| compound | symmetry | functional | calculated Eg^SOC [eV] |
|---|---|---|---|
| ZrIr2Zn | P4/mmm, #123 | r2SCAN meta-GGA | 0.00 |
| Hf2NiSi3 | Fmmm | r2SCAN meta-GGA | 0.00 |
| Ca5PuTe6 | C2/m, #12 | r2SCAN+rVV10 | 0.00 |
| TaRhGe | Pnma, #62 | HSE06 hybrid DFT | 0.00 |
| TiPt3Al | C2/c | r2SCAN meta-GGA | 0.00 |
| Ba11Cd8Bi14 | C2/m, #12 | HSE06 hybrid DFT | 0.00 |
| Bi3TeO7 | C2221, #20 | HSE06 hybrid DFT | 0.00 |
| SrAg2AuIn | Imm2, #44 | r2SCAN meta-GGA | 0.00 |